an isolated pair of neutral Cu and Tc atoms, lowest electronic state found, spin-unrestricted by scalar-relativistic r²SCAN -> net number of unpaired spins (1.3 Å apart) 2, net number of unpaired spins (1.4 Å apart) 2, net number of unpaired spins (1.5 Å apart) 4, net number of unpaired spins (1.6 Å apart) 4, net number of unpaired spins (1.8 Å apart) 4, net number of unpaired spins (2 Å apart) 4
pair of neutral O and Zr atoms in vacuum, lowest state identified, spin-unrestricted SCF by scalar-relativistic MP2 (remark: unlike r2SCAN's) -> net number of unpaired spins (0.8 Å apart) 2, net number of unpaired spins (1.2 Å apart) 0.00, net number of unpaired spins (1.3 Å apart) 0.00, net number of unpaired spins (1.4 Å apart) 0.00, net number of unpaired spins (1.5 Å apart) 0.00
pair of neutral Se and Tl atoms in vacuum, lowest state identified, spin-unrestricted SCF by scalar-relativistic r²SCAN -> net number of unpaired spins (1.5 Å apart) 1, net number of unpaired spins (1.6 Å apart) 1, net number of unpaired spins (1.8 Å apart) 1, net number of unpaired spins (2 Å apart) 1, net number of unpaired spins (2.2 Å apart) 1
an isolated pair of neutral Zn and Zr atoms, lowest electronic state found, spin-unrestricted by scalar-relativistic MP2 (remark: unlike r2SCAN's) -> net number of unpaired spins (1.3 Å apart) 0.00, net number of unpaired spins (1.4 Å apart) 0.00, net number of unpaired spins (1.5 Å apart) 0.00, net number of unpaired spins (1.6 Å apart) 0.00
pair of neutral Cu and Ru atoms in vacuum, lowest state identified, spin-unrestricted SCF by scalar-relativistic r²SCAN -> net number of unpaired spins (1.3 Å apart) 1, net number of unpaired spins (1.4 Å apart) 1, net number of unpaired spins (1.6 Å apart) 3, net number of unpaired spins (1.8 Å apart) 3, net number of unpaired spins (2 Å apart) 3, net number of unpaired spins (2.2 Å apart) 3
pair of neutral Kr and Mo atoms in vacuum, lowest state identified, spin-unrestricted SCF by scalar-relativistic LDA (remark: unlike r2SCAN's) -> net number of unpaired spins (1.3 Å apart) 0.00, net number of unpaired spins (2.2 Å apart) 4
pair of neutral B and S atoms in vacuum, lowest state identified, spin-unrestricted SCF by scalar-relativistic r²SCAN -> net number of unpaired spins (0.07 Å apart) 3, net number of unpaired spins (0.1 Å apart) 3, net number of unpaired spins (0.125 Å apart) 1, net number of unpaired spins (0.15 Å apart) 1, net number of unpaired spins (0.2 Å apart) 1, net number of unpaired spins (0.25 Å apart) 1
pair of neutral Y and La atoms in vacuum, lowest state identified, spin-unrestricted SCF by scalar-relativistic r²SCAN -> net number of unpaired spins (1.4 Å apart) 4, net number of unpaired spins (1.5 Å apart) 4, net number of unpaired spins (1.6 Å apart) 4, net number of unpaired spins (1.8 Å apart) 4, net number of unpaired spins (2 Å apart) 0.00, net number of unpaired spins (2.2 Å apart) 0.00
an isolated pair of neutral Rb and Pb atoms, lowest electronic state found, spin-unrestricted by scalar-relativistic ωB97M-V (remark: unlike r2SCAN's) -> net number of unpaired spins (0.6 Å apart) 3, net number of unpaired spins (2.4 Å apart) 1
an isolated pair of neutral Cr and Ga atoms, lowest electronic state found, spin-unrestricted by scalar-relativistic Hartree-Fock (remark: unlike r2SCAN's) -> net number of unpaired spins (0.7 Å apart) 3, net number of unpaired spins (0.8 Å apart) 3, net number of unpaired spins (0.9 Å apart) 3, net number of unpaired spins (1.1 Å apart) 3, net number of unpaired spins (1.5 Å apart) 5, net number of unpaired spins (1.8 Å apart) 7
pair of neutral Sb and Hg atoms in vacuum, lowest state identified, spin-unrestricted SCF by scalar-relativistic MP2 (remark: unlike r2SCAN's) -> net number of unpaired spins (2.4 Å apart) 1
pair of neutral Ti and Sr atoms in vacuum, lowest state identified, spin-unrestricted SCF by scalar-relativistic Hartree-Fock (remark: unlike r2SCAN's) -> net number of unpaired spins (0.25 Å apart) 2, net number of unpaired spins (0.7 Å apart) 2, net number of unpaired spins (0.8 Å apart) 2, net number of unpaired spins (2.6 Å apart) 2
an isolated pair of neutral V and In atoms, lowest electronic state found, spin-unrestricted by scalar-relativistic ωB97M-V (remark: unlike r2SCAN's) -> net number of unpaired spins (0.4 Å apart) 0.00, net number of unpaired spins (0.45 Å apart) 0.00, net number of unpaired spins (1.1 Å apart) 2, net number of unpaired spins (1.2 Å apart) 2, net number of unpaired spins (1.3 Å apart) 2, net number of unpaired spins (1.4 Å apart) 2
pair of neutral I and Ta atoms in vacuum, lowest state identified, spin-unrestricted SCF by scalar-relativistic r²SCAN -> net number of unpaired spins (2.4 Å apart) 4
pair of neutral P and Te atoms in vacuum, lowest state identified, spin-unrestricted SCF by scalar-relativistic r²SCAN -> net number of unpaired spins (0.25 Å apart) 1, net number of unpaired spins (0.3 Å apart) 1, net number of unpaired spins (0.35 Å apart) 1, net number of unpaired spins (0.45 Å apart) 3, net number of unpaired spins (0.5 Å apart) 3, net number of unpaired spins (0.6 Å apart) 1
pair of neutral K and Mn atoms in vacuum, lowest state identified, spin-unrestricted SCF by scalar-relativistic MP2 (remark: less sure, as one determinant describes the pair poorly; unlike r2SCAN's) -> net number of unpaired spins (2.2 Å apart) 6
pair of neutral Na and Sr atoms in vacuum, lowest state identified, spin-unrestricted SCF by scalar-relativistic r²SCAN -> net number of unpaired spins (0.5 Å apart) 1, net number of unpaired spins (0.6 Å apart) 1, net number of unpaired spins (0.7 Å apart) 3, net number of unpaired spins (0.8 Å apart) 3, net number of unpaired spins (0.9 Å apart) 1, net number of unpaired spins (1 Å apart) 1
pair of neutral Be and B atoms in vacuum, lowest state identified, spin-unrestricted SCF by scalar-relativistic r²SCAN -> net number of unpaired spins (0.6 Å apart) 1, net number of unpaired spins (0.7 Å apart) 1, net number of unpaired spins (0.8 Å apart) 1, net number of unpaired spins (0.9 Å apart) 1, net number of unpaired spins (1 Å apart) 1, net number of unpaired spins (1.1 Å apart) 3
pair of neutral Be and C atoms in vacuum, lowest state identified, spin-unrestricted SCF by scalar-relativistic MP2 (remark: unlike r2SCAN's) -> net number of unpaired spins (1.2 Å apart) 4
pair of neutral Lu and Ir atoms in vacuum, lowest state identified, spin-unrestricted SCF by scalar-relativistic LDA (remark: unlike r2SCAN's) -> net number of unpaired spins (0.45 Å apart) 2, net number of unpaired spins (0.8 Å apart) 0.00
pair of neutral Ar and Hg atoms in vacuum, lowest state identified, spin-unrestricted SCF by scalar-relativistic r²SCAN -> net number of unpaired spins (1.3 Å apart) 0.00, net number of unpaired spins (1.4 Å apart) 0.00, net number of unpaired spins (1.5 Å apart) 0.00, net number of unpaired spins (1.6 Å apart) 0.00, net number of unpaired spins (1.8 Å apart) 0.00, net number of unpaired spins (2 Å apart) 0.00
pair of neutral Y and Ru atoms in vacuum, lowest state identified, spin-unrestricted SCF by scalar-relativistic r²SCAN -> net number of unpaired spins (1.4 Å apart) 1, net number of unpaired spins (1.5 Å apart) 1, net number of unpaired spins (1.6 Å apart) 1, net number of unpaired spins (1.8 Å apart) 1, net number of unpaired spins (2 Å apart) 1
pair of neutral Ag and Bi atoms in vacuum, lowest state identified, spin-unrestricted SCF by scalar-relativistic r²SCAN -> net number of unpaired spins (0.4 Å apart) 0.00, net number of unpaired spins (0.45 Å apart) 0.00, net number of unpaired spins (0.5 Å apart) 0.00, net number of unpaired spins (0.6 Å apart) 2, net number of unpaired spins (0.7 Å apart) 0.00, net number of unpaired spins (0.8 Å apart) 0.00
pair of neutral Cd and Ir atoms in vacuum, lowest state identified, spin-unrestricted SCF by scalar-relativistic r²SCAN (remark: spin-contaminated, so the true ground state's may differ) -> net number of unpaired spins (0.45 Å apart) 1, net number of unpaired spins (1.1 Å apart) 1, net number of unpaired spins (1.2 Å apart) 1
an isolated pair of neutral Mg and Sn atoms, lowest electronic state found, spin-unrestricted by scalar-relativistic r²SCAN -> net number of unpaired spins (2 Å apart) 2, net number of unpaired spins (2.2 Å apart) 2, net number of unpaired spins (2.4 Å apart) 2
pair of neutral Nb and Re atoms in vacuum, lowest state identified, spin-unrestricted SCF by scalar-relativistic r²SCAN (remark: spin-contaminated, so the true ground state's may differ) -> net number of unpaired spins (0.8 Å apart) 0.00, net number of unpaired spins (0.9 Å apart) 0.00, net number of unpaired spins (1 Å apart) 0.00, net number of unpaired spins (1.1 Å apart) 0.00, net number of unpaired spins (1.2 Å apart) 0.00, net number of unpaired spins (1.3 Å apart) 0.00
pair of neutral Nb and In atoms in vacuum, lowest state identified, spin-unrestricted SCF by scalar-relativistic ωB97M-V (remark: unlike r2SCAN's) -> net number of unpaired spins (0.4 Å apart) 2, net number of unpaired spins (0.45 Å apart) 2, net number of unpaired spins (1.6 Å apart) 2
an isolated pair of neutral Co and W atoms, lowest electronic state found, spin-unrestricted by scalar-relativistic MP2 (remark: unlike r2SCAN's) -> net number of unpaired spins (1.5 Å apart) 1
an isolated pair of neutral Zr atoms, lowest electronic state found, spin-unrestricted by scalar-relativistic LDA (remark: the basis may hold a barely bound electron too tightly; unlike r2SCAN's) -> net number of unpaired spins (0.35 Å apart) 2
pair of neutral Sc and Cs atoms in vacuum, lowest state identified, spin-unrestricted SCF by scalar-relativistic r²SCAN -> net number of unpaired spins (0.7 Å apart) 2, net number of unpaired spins (0.8 Å apart) 2, net number of unpaired spins (0.9 Å apart) 2, net number of unpaired spins (1 Å apart) 4, net number of unpaired spins (1.1 Å apart) 4, net number of unpaired spins (1.2 Å apart) 4
an isolated pair of neutral Cu and I atoms, lowest electronic state found, spin-unrestricted by scalar-relativistic CCSD(T) (remark: unlike r2SCAN's) -> net number of unpaired spins (0.6 Å apart) 0.00
pair of neutral Mn and Bi atoms in vacuum, lowest state identified, spin-unrestricted SCF by scalar-relativistic ωB97M-V (remark: unlike r2SCAN's) -> net number of unpaired spins (0.7 Å apart) 0.00, net number of unpaired spins (1.8 Å apart) 2